First-principles data

At the B2GP-PLYP-D3(BJ)//ωB97X-D3(BJ) level, the appearance of Br⁺ from gaseous GaHBr2 under electron impact (co-products: GaHBr + 2 e⁻) (remark: not checked against measurements) shows a thermochemical reaction threshold ΔE(0 K) of 15.40 eV.
At the r2SCAN-D4//ωB97X-D3(BJ) level, the gas-phase DI channel e⁻ + InFBr2 → 2e⁻ + InFBr⁺ + Br (remark: not checked against measurements) shows a thermochemical reaction threshold ΔE(0 K) of 11.54 eV.
At the PBE0-D3(BJ)//ωB97X-D3(BJ) level, the gas-phase dissociative electron attachment e⁻ + ZnH(NEt2) → Zn(NEt2) + H⁻ (remark: not checked against measurements) shows a thermochemical reaction threshold ΔE(0 K) of 2.80 eV.
According to B2GP-PLYP-D3(BJ)//ωB97X-D3(BJ), dissociative electron attachment to gas-phase GaF2(NH2) yielding F⁻ and GaF(NH2) (remark: not checked against measurements) has a thermochemical reaction threshold ΔE(0 K) of 2.07 eV.
At the ωB97M-V//ωB97X-D3(BJ) level, the gas-phase dissociative ionization e⁻ + MnCp → Mn⁺ + Cp + 2 e⁻ (remark: not checked against measurements) shows a thermochemical reaction threshold ΔE(0 K) of 9.75 eV.
At the PBE0-D3(BJ)//ωB97X-D3(BJ) level, the gas-phase dissociative ionization e⁻ + Ni(dmap) → Ni + dmap⁺ (rearranged) + 2 e⁻ (dmap: 1-dimethylamino-2-propoxo) (remark: not checked against measurements; the double hybrid and the other functionals disagree) shows a thermochemical reaction threshold ΔE(0 K) of 8.39 eV.
According to ωB97M-V//ωB97X-D3(BJ), dissociative electron capture by gaseous LaO(OH) to form the LaO⁻ anion and neutral OH (remark: not checked against measurements) has a thermochemical reaction threshold ΔE(0 K) of 3.82 eV.
At the ωB97M-V//ωB97X-D3(BJ) level, dissociative electron attachment to gas-phase SnBr2I yielding Br⁻ and SnBrI (remark: not checked against measurements) shows a thermochemical reaction threshold ΔE(0 K) of -1.76 eV.
According to r2SCAN-D4//ωB97X-D3(BJ), the gas-phase dissociative ionization e⁻ + CH2F2 → CHF2⁺ + H + 2 e⁻ has a thermochemical reaction threshold ΔE(0 K) of 12.88 eV.
At the ωB97M-V//ωB97X-D3(BJ) level, the gas-phase ion-pair formation e⁻ + AlMe2(nPr) → AlMe(nPr)⁺ + CH3⁻ + e⁻ (remark: not checked against measurements) shows a thermochemical reaction threshold ΔE(0 K) of 9.31 eV.
At the B2GP-PLYP-D3(BJ)//ωB97X-D3(BJ) level, the gas-phase ion-pair formation e⁻ + ZnEt2 → ZnEt⁻ + C2H5⁺ + e⁻ (remark: not checked against measurements) shows a thermochemical reaction threshold ΔE(0 K) of 10.09 eV.
At the PBE0-D3(BJ)//ωB97X-D3(BJ) level, the gas-phase dissociative ionization e⁻ + InH(OEt) → In(OEt)⁺ + H + 2 e⁻ (remark: not checked against measurements) shows a thermochemical reaction threshold ΔE(0 K) of 8.94 eV.
According to CCSD(T)//ωB97X-D3(BJ), the appearance of O⁺ from gaseous MnOBr2 under electron impact (co-products: MnBr2 + 2 e⁻) (remark: not checked against measurements; a large triples correction; spin-contaminated) has a thermochemical reaction threshold ΔE(0 K) of 15.90 eV.
According to r2SCAN-D4//ωB97X-D3(BJ), the electron-induced dipolar dissociation of gaseous WCl(OH) into Cl⁻ and W(OH)⁺ (remark: not checked against measurements; a ground state's spin is unsure) has a thermochemical reaction threshold ΔE(0 K) of 8.32 eV.
According to ωB97M-V//ωB97X-D3(BJ), the gas-phase dissociative ionization e⁻ + MoO2(NH2) → MoO(NH2) + O⁺ + 2 e⁻ (remark: not checked against measurements) has a thermochemical reaction threshold ΔE(0 K) of 20.22 eV.
According to CCSD(T)//ωB97X-D3(BJ), the gas-phase dissociative electron attachment e⁻ + [LiCl]2 → LiCl⁻ + LiCl (remark: not checked against measurements) has a thermochemical reaction threshold ΔE(0 K) of 1.59 eV.
According to r2SCAN-D4//ωB97X-D3(BJ), the gas-phase dissociative ionization e⁻ + AcOMe → OAc + CH3⁺ + 2 e⁻ (parent molecule: methyl acetate) has a thermochemical reaction threshold ΔE(0 K) of 13.34 eV.
At the B2GP-PLYP-D3(BJ)//ωB97X-D3(BJ) level, the gas-phase EI fragmentation pathway Mo(CO)(PF3) + e⁻ → [Mo(PF3)]⁺ + CO + 2e⁻ (remark: not checked against measurements; a ground state's spin is unsure) shows a thermochemical reaction threshold ΔE(0 K) of 8.27 eV.
At the CCSD(T)//ωB97X-D3(BJ) level, the gas-phase ion-pair formation e⁻ + n-Si4H10 → SiH3SiH2SiH2SiH2⁺ (rearranged) + H⁻ + e⁻ (parent molecule: tetrasilane) (remark: not checked against measurements) shows a thermochemical reaction threshold ΔE(0 K) of 9.50 eV.
According to ωB97M-V//ωB97X-D3(BJ), the gas-phase dissociative ionization e⁻ + SiCl2(OSiMe3) → SiCl(OSiMe3)⁺ + Cl + 2 e⁻ (remark: not checked against measurements) has a thermochemical reaction threshold ΔE(0 K) of 11.40 eV.
At the ωB97M-V//ωB97X-D3(BJ) level, the gas-phase dissociative ionization e⁻ + Hf(NH2)2(NMe2) → Hf(NH2)(NMe2) + NH2⁺ + 2 e⁻ (remark: not checked against measurements) shows a thermochemical reaction threshold ΔE(0 K) of 15.36 eV.
At the ωB97M-V//ωB97X-D3(BJ) level, the gas-phase dissociative electron attachment e⁻ + ZnEt(OEt) → ZnEt⁻ + OEt (remark: not checked against measurements; a structure keeps a stray imaginary mode) shows a thermochemical reaction threshold ΔE(0 K) of 2.84 eV.
According to B2GP-PLYP-D3(BJ)//ωB97X-D3(BJ), the gas-phase dissociative electron attachment e⁻ + AsMe2(NCO) → AsMe2⁻ + NCO (remark: not checked against measurements) has a thermochemical reaction threshold ΔE(0 K) of 3.01 eV.
At the ωB97M-V//ωB97X-D3(BJ) level, the gas-phase DI channel e⁻ + AlF(OH) → 2e⁻ + Al(OH)⁺ + F (remark: not checked against measurements) shows a thermochemical reaction threshold ΔE(0 K) of 13.48 eV.
At the r2SCAN-D4//ωB97X-D3(BJ) level, the gas-phase electron-impact dissociative ionization W(CO)3(PH3) + e⁻ → CO⁺ + W(CO)2(PH3) + 2e⁻ (remark: not checked against measurements) shows a thermochemical reaction threshold ΔE(0 K) of 16.46 eV.
At the CCSD(T)//ωB97X-D3(BJ) level, the gas-phase dissociative ionization e⁻ + SnH2(NMe3) → SnH2⁺ (as loosely held pieces) + NMe3 + 2 e⁻ (remark: not checked against measurements) shows a thermochemical reaction threshold ΔE(0 K) of 8.84 eV.
According to r2SCAN-D4//ωB97X-D3(BJ), the gas-phase dissociative ionization e⁻ + MoF4Cl → MoF4⁺ + Cl + 2 e⁻ (remark: not checked against measurements) has a thermochemical reaction threshold ΔE(0 K) of 12.20 eV.
According to CCSD(T)//ωB97X-D3(BJ), the dissociative attachment process e + InCl2(AsH3) → Cl + InCl(AsH3)⁻ in the gas phase (remark: not checked against measurements) has a thermochemical reaction threshold ΔE(0 K) of 1.54 eV.
According to r2SCAN-D4//ωB97X-D3(BJ), the dissociative attachment process e + C2H5Cl → H + CH3CHCl⁻ in the gas phase (parent molecule: chloroethane) (remark: not checked against measurements) has a thermochemical reaction threshold ΔE(0 K) of 3.55 eV.
At the ωB97M-V//ωB97X-D3(BJ) level, the gas-phase dissociative ionization e⁻ + SnMe3(iPr) → SnMe3 + iPr⁺ + 2 e⁻ (remark: not checked against measurements) shows a thermochemical reaction threshold ΔE(0 K) of 9.89 eV.
According to PBE0-D3(BJ)//ωB97X-D3(BJ), the gas-phase ion-pair formation e⁻ + Si(O)Me → SiO⁻ + CH3⁺ + e⁻ (remark: not checked against measurements) has a thermochemical reaction threshold ΔE(0 K) of 10.88 eV.
According to PBE0-D3(BJ)//ωB97X-D3(BJ), the gas-phase dissociative ionization e⁻ + SnH(NH2)2 → Sn(NH2)2⁺ + H + 2 e⁻ (remark: not checked against measurements) has a thermochemical reaction threshold ΔE(0 K) of 9.43 eV.